| Crystal | Space group | Theory | Result |
|---|---|---|---|
| MgNiIr5CdB2 | P2/m, #10 | HSE06 | net magnetic moment μ 0.04 μB/atom |
| Ag16UHfTa14O48 | R3, #146 | r²SCANh | ρ 9.25 g/cm3; ΔE vs. competing phases 3 meV atom⁻¹ |
| Fe9Zn | P4/mmm, #123 | r²SCAN | net magnetic moment μ 2.37 μB/atom |
| LiCu2Mg2Be2Al3S10 | P21, #4 | r²SCAN | m*_DOS,e 0.42 m_e; hole density-of-states effective mass 5.70 m_e; minimum interband spacing to the next-higher band over near-edge electron states 0.12 eV; lightest principal electron mass 0.36 m_e; electron effective mass in the heaviest direction 0.52 m_e; energy separation between the CBM and the opposite-spin conduction band edge 0.00 eV |